First-principles data

At the a collision-limit estimate on CCSD(T)//PBE0-D3(BJ) level, the gas-phase reaction Hf(NMe2)3(OSiH3) → Hf(NMe2)2(OSiH3) + NMe2 (remark: not checked against measurements) shows a log10 of the upper limit to the high-pressure-limit rate constant (s⁻¹) at 200 °C of -23.5, a log10 of the upper limit to the high-pressure-limit rate constant (s⁻¹) at 300 °C of -15.9 and a log10 of the upper limit to the high-pressure-limit rate constant (s⁻¹) at 400 °C of -10.5.

At the a collision-limit estimate on r2SCAN-D4//PBE0-D3(BJ) level, the gas-phase reaction SiCl3(NEt2) → SiCl3 + NEt2 (remark: not checked against measurements) shows a log10 of the upper limit to the high-pressure-limit rate constant (s⁻¹) at 200 °C of -20.6, a log10 of the upper limit to the high-pressure-limit rate constant (s⁻¹) at 300 °C of -13.5 and a log10 of the upper limit to the high-pressure-limit rate constant (s⁻¹) at 400 °C of -8.6.

According to a collision-limit estimate on CCSD(T)//PBE0-D3(BJ), the gas-phase reaction SiCl3 → SiCl2 + Cl (remark: not checked against measurements) has a log10 of the upper limit to the high-pressure-limit rate constant (s⁻¹) at 200 °C of -13.0, a log10 of the upper limit to the high-pressure-limit rate constant (s⁻¹) at 300 °C of -7.9 and a log10 of the upper limit to the high-pressure-limit rate constant (s⁻¹) at 400 °C of -4.3.

According to a collision-limit estimate on ωB97M-V//PBE0-D3(BJ), the gas-phase reaction Si(NMe2)(OH)3 → Si(NMe2)(OH)2 + OH (remark: not checked against measurements) has a log10 of the upper limit to the high-pressure-limit rate constant (s⁻¹) at 200 °C of -44.4, a log10 of the upper limit to the high-pressure-limit rate constant (s⁻¹) at 300 °C of -33.5 and a log10 of the upper limit to the high-pressure-limit rate constant (s⁻¹) at 400 °C of -25.9.

At the a collision-limit estimate on ωB97M(2)//PBE0-D3(BJ) level, the gas-phase reaction SiCl3(NHEt) → SiCl3 + NHEt (remark: not checked against measurements) shows a log10 of the upper limit to the high-pressure-limit rate constant (s⁻¹) at 200 °C of -29.7, a log10 of the upper limit to the high-pressure-limit rate constant (s⁻¹) at 300 °C of -21.1 and a log10 of the upper limit to the high-pressure-limit rate constant (s⁻¹) at 400 °C of -15.1.

According to a collision-limit estimate on r2SCAN-D4//PBE0-D3(BJ), the gas-phase reaction TaF4(NEt2) → TaF4 + NEt2 (remark: not checked against measurements) has a log10 of the upper limit to the high-pressure-limit rate constant (s⁻¹) at 200 °C of -17.9, a log10 of the upper limit to the high-pressure-limit rate constant (s⁻¹) at 300 °C of -11.3 and a log10 of the upper limit to the high-pressure-limit rate constant (s⁻¹) at 400 °C of -6.7.

According to a collision-limit estimate on CCSD(T)//PBE0-D3(BJ), the gas-phase reaction [AlMe2(vinyl)]2 → 2 AlMe2(vinyl) (remark: not checked against measurements) has a log10 of the upper limit to the high-pressure-limit rate constant (s⁻¹) at 200 °C of 8.4, a log10 of the upper limit to the high-pressure-limit rate constant (s⁻¹) at 300 °C of 10.4 and a log10 of the upper limit to the high-pressure-limit rate constant (s⁻¹) at 400 °C of 11.8.

According to a collision-limit estimate on CCSD(T)//PBE0-D3(BJ), the gas-phase reaction [GaCl2(SMe)]2 → 2 GaCl2(SMe) (remark: not checked against measurements) has a log10 of the upper limit to the high-pressure-limit rate constant (s⁻¹) at 200 °C of 2.7, a log10 of the upper limit to the high-pressure-limit rate constant (s⁻¹) at 300 °C of 5.6 and a log10 of the upper limit to the high-pressure-limit rate constant (s⁻¹) at 400 °C of 7.7.

According to a collision-limit estimate on ωB97M-V//PBE0-D3(BJ), the gas-phase reaction WCl5(AsH3) → WCl5 + AsH3 (remark: not checked against measurements; spin-orbit coupling is treated only roughly; at the collision or kT/h limit) has a log10 of the upper limit to the high-pressure-limit rate constant (s⁻¹) at 400 °C of 13.1.

According to a collision-limit estimate on r2SCAN-D4//PBE0-D3(BJ), the gas-phase reaction AsH2Ph → AsH2 + Ph (remark: not checked against measurements) has a log10 of the upper limit to the high-pressure-limit rate constant (s⁻¹) at 200 °C of -12.7, a log10 of the upper limit to the high-pressure-limit rate constant (s⁻¹) at 300 °C of -7.3 and a log10 of the upper limit to the high-pressure-limit rate constant (s⁻¹) at 400 °C of -3.5.

According to a collision-limit estimate on ωB97M(2)//PBE0-D3(BJ), the gas-phase reaction [BH2(vinyl)]2 → 2 BH2(vinyl) (remark: not checked against measurements) has a log10 of the upper limit to the high-pressure-limit rate constant (s⁻¹) at 200 °C of 6.1, a log10 of the upper limit to the high-pressure-limit rate constant (s⁻¹) at 300 °C of 8.5 and a log10 of the upper limit to the high-pressure-limit rate constant (s⁻¹) at 400 °C of 10.1.

At the a collision-limit estimate on PBE0-D3(BJ) level, the gas-phase reaction TaF4Br → TaF4 + Br (remark: not checked against measurements) shows a log10 of the upper limit to the high-pressure-limit rate constant (s⁻¹) at 200 °C of -20.9, a log10 of the upper limit to the high-pressure-limit rate constant (s⁻¹) at 300 °C of -14.3 and a log10 of the upper limit to the high-pressure-limit rate constant (s⁻¹) at 400 °C of -9.7.

According to a collision-limit estimate on CCSD(T)//PBE0-D3(BJ), the gas-phase reaction BiCl2(NHMe) → BiCl2 + NHMe (remark: not checked against measurements) has a log10 of the upper limit to the high-pressure-limit rate constant (s⁻¹) at 200 °C of -4.8, a log10 of the upper limit to the high-pressure-limit rate constant (s⁻¹) at 300 °C of -0.7 and a log10 of the upper limit to the high-pressure-limit rate constant (s⁻¹) at 400 °C of 2.2.

According to a collision-limit estimate on CCSD(T)//PBE0-D3(BJ), the gas-phase reaction Hf(CF3)(NMe2)3 → Hf(NMe2)3 + CF3 (remark: not checked against measurements) has a log10 of the upper limit to the high-pressure-limit rate constant (s⁻¹) at 200 °C of -20.4, a log10 of the upper limit to the high-pressure-limit rate constant (s⁻¹) at 300 °C of -13.4 and a log10 of the upper limit to the high-pressure-limit rate constant (s⁻¹) at 400 °C of -8.6.

At the a collision-limit estimate on CCSD(T)//PBE0-D3(BJ) level, the gas-phase reaction Lu(OH)3 → Lu(OH)2 + OH (remark: not checked against measurements) shows a log10 of the upper limit to the high-pressure-limit rate constant (s⁻¹) at 200 °C of -37.6, a log10 of the upper limit to the high-pressure-limit rate constant (s⁻¹) at 300 °C of -28.0 and a log10 of the upper limit to the high-pressure-limit rate constant (s⁻¹) at 400 °C of -21.2.

According to a collision-limit estimate on PBE0-D3(BJ), the gas-phase reaction AlMe3(NMe3) → AlMe3 + NMe3 (remark: not checked against measurements) has a log10 of the upper limit to the high-pressure-limit rate constant (s⁻¹) at 200 °C of 6.6, a log10 of the upper limit to the high-pressure-limit rate constant (s⁻¹) at 300 °C of 8.6 and a log10 of the upper limit to the high-pressure-limit rate constant (s⁻¹) at 400 °C of 10.0.

At the a collision-limit estimate on CCSD(T)//PBE0-D3(BJ) level, the gas-phase reaction Ti(CH2Ph)Cl3 → TiCl3 + CH2Ph (remark: not checked against measurements) shows a log10 of the upper limit to the high-pressure-limit rate constant (s⁻¹) at 200 °C of -2.0, a log10 of the upper limit to the high-pressure-limit rate constant (s⁻¹) at 300 °C of 1.7 and a log10 of the upper limit to the high-pressure-limit rate constant (s⁻¹) at 400 °C of 4.3.

According to a collision-limit estimate on CCSD(T)//PBE0-D3(BJ), the gas-phase reaction TaF4(SMe) → TaF4 + SMe (remark: not checked against measurements) has a log10 of the upper limit to the high-pressure-limit rate constant (s⁻¹) at 200 °C of -16.3, a log10 of the upper limit to the high-pressure-limit rate constant (s⁻¹) at 300 °C of -10.2 and a log10 of the upper limit to the high-pressure-limit rate constant (s⁻¹) at 400 °C of -5.9.

At the a collision-limit estimate on PBE0-D3(BJ) level, the gas-phase reaction ZrBr2 → ZrBr + Br (remark: not checked against measurements; a ground state's spin is unsure; spin-orbit coupling is treated only roughly) shows a log10 of the upper limit to the high-pressure-limit rate constant (s⁻¹) at 200 °C of -33.7, a log10 of the upper limit to the high-pressure-limit rate constant (s⁻¹) at 300 °C of -25.1 and a log10 of the upper limit to the high-pressure-limit rate constant (s⁻¹) at 400 °C of -19.0.

At the a collision-limit estimate on PBE0-D3(BJ) level, the gas-phase reaction BiCl2(NiPr2) → BiCl2 + NiPr2 (remark: not checked against measurements) shows a log10 of the upper limit to the high-pressure-limit rate constant (s⁻¹) at 200 °C of 0.4, a log10 of the upper limit to the high-pressure-limit rate constant (s⁻¹) at 300 °C of 3.8 and a log10 of the upper limit to the high-pressure-limit rate constant (s⁻¹) at 400 °C of 6.2.

At the a collision-limit estimate on PBE0-D3(BJ) level, the gas-phase reaction Sn(iBu)Cl3 → SnCl3 + iBu (remark: not checked against measurements) shows a log10 of the upper limit to the high-pressure-limit rate constant (s⁻¹) at 200 °C of -9.7, a log10 of the upper limit to the high-pressure-limit rate constant (s⁻¹) at 300 °C of -4.5 and a log10 of the upper limit to the high-pressure-limit rate constant (s⁻¹) at 400 °C of -0.8.

At the a collision-limit estimate on CCSD(T)//PBE0-D3(BJ) level, the gas-phase reaction Sn(NMe2)3(OH) → Sn(NMe2)2(OH) + NMe2 (remark: not checked against measurements) shows a log10 of the upper limit to the high-pressure-limit rate constant (s⁻¹) at 200 °C of -6.9, a log10 of the upper limit to the high-pressure-limit rate constant (s⁻¹) at 300 °C of -2.2 and a log10 of the upper limit to the high-pressure-limit rate constant (s⁻¹) at 400 °C of 1.1.

At the a collision-limit estimate on r2SCAN-D4//PBE0-D3(BJ) level, the gas-phase reaction InCl3(NH2Me) → InCl3 + MeNH2 (remark: not checked against measurements) shows a log10 of the upper limit to the high-pressure-limit rate constant (s⁻¹) at 200 °C of 2.8, a log10 of the upper limit to the high-pressure-limit rate constant (s⁻¹) at 300 °C of 5.4 and a log10 of the upper limit to the high-pressure-limit rate constant (s⁻¹) at 400 °C of 7.3.

According to a collision-limit estimate on r2SCAN-D4//PBE0-D3(BJ), the gas-phase reaction BF2(OH) → BF2 + OH (remark: not checked against measurements) has a log10 of the upper limit to the high-pressure-limit rate constant (s⁻¹) at 200 °C of -48.5, a log10 of the upper limit to the high-pressure-limit rate constant (s⁻¹) at 300 °C of -36.8 and a log10 of the upper limit to the high-pressure-limit rate constant (s⁻¹) at 400 °C of -28.7.

According to a collision-limit estimate on ωB97M-V//PBE0-D3(BJ), the gas-phase reaction [LiCl]2 → 2 LiCl (remark: not checked against measurements) has a log10 of the upper limit to the high-pressure-limit rate constant (s⁻¹) at 200 °C of -6.4, a log10 of the upper limit to the high-pressure-limit rate constant (s⁻¹) at 300 °C of -2.5 and a log10 of the upper limit to the high-pressure-limit rate constant (s⁻¹) at 400 °C of 0.3.

According to a collision-limit estimate on PBE0-D3(BJ), the gas-phase reaction Mg(hfac)2 → Mg(hfac) + hfac (hfac: hexafluoroacetylacetonato) (remark: not checked against measurements) has a log10 of the upper limit to the high-pressure-limit rate constant (s⁻¹) at 200 °C of -37.5, a log10 of the upper limit to the high-pressure-limit rate constant (s⁻¹) at 300 °C of -27.2 and a log10 of the upper limit to the high-pressure-limit rate constant (s⁻¹) at 400 °C of -19.9.

At the a collision-limit estimate on r2SCAN-D4//PBE0-D3(BJ) level, the gas-phase reaction NiCl2 → NiCl + Cl (remark: not checked against measurements) shows a log10 of the upper limit to the high-pressure-limit rate constant (s⁻¹) at 200 °C of -29.0, a log10 of the upper limit to the high-pressure-limit rate constant (s⁻¹) at 300 °C of -21.0 and a log10 of the upper limit to the high-pressure-limit rate constant (s⁻¹) at 400 °C of -15.5.

According to a collision-limit estimate on CCSD(T)//PBE0-D3(BJ), the gas-phase reaction SeCl → Se + Cl (remark: not checked against measurements) has a log10 of the upper limit to the high-pressure-limit rate constant (s⁻¹) at 200 °C of -12.6, a log10 of the upper limit to the high-pressure-limit rate constant (s⁻¹) at 300 °C of -7.8 and a log10 of the upper limit to the high-pressure-limit rate constant (s⁻¹) at 400 °C of -4.4.

According to a collision-limit estimate on ωB97M-V//PBE0-D3(BJ), the gas-phase reaction Hf(NMe2)3(dmp) → Hf(NMe2)3 + dmp (dmp: 3-dimethylaminopropyl) (remark: not checked against measurements) has a log10 of the upper limit to the high-pressure-limit rate constant (s⁻¹) at 200 °C of -19.2, a log10 of the upper limit to the high-pressure-limit rate constant (s⁻¹) at 300 °C of -12.0 and a log10 of the upper limit to the high-pressure-limit rate constant (s⁻¹) at 400 °C of -7.0.

At the a collision-limit estimate on ωB97M(2)//PBE0-D3(BJ) level, the gas-phase reaction SnMe3(CF3) → SnMe3 + CF3 (remark: not checked against measurements) shows a log10 of the upper limit to the high-pressure-limit rate constant (s⁻¹) at 200 °C of -14.1, a log10 of the upper limit to the high-pressure-limit rate constant (s⁻¹) at 300 °C of -8.3 and a log10 of the upper limit to the high-pressure-limit rate constant (s⁻¹) at 400 °C of -4.2.

According to a collision-limit estimate on PBE0-D3(BJ), the gas-phase reaction AlMe(OH)2 → AlMe(OH) + OH (remark: not checked against measurements) has a log10 of the upper limit to the high-pressure-limit rate constant (s⁻¹) at 200 °C of -38.9, a log10 of the upper limit to the high-pressure-limit rate constant (s⁻¹) at 300 °C of -29.0 and a log10 of the upper limit to the high-pressure-limit rate constant (s⁻¹) at 400 °C of -22.0.

At the a collision-limit estimate on CCSD(T)//PBE0-D3(BJ) level, the gas-phase reaction Hf(NMe2)3 → Hf(NMe2)2 + NMe2 (remark: not checked against measurements) shows a log10 of the upper limit to the high-pressure-limit rate constant (s⁻¹) at 200 °C of -19.8, a log10 of the upper limit to the high-pressure-limit rate constant (s⁻¹) at 300 °C of -13.1 and a log10 of the upper limit to the high-pressure-limit rate constant (s⁻¹) at 400 °C of -8.3.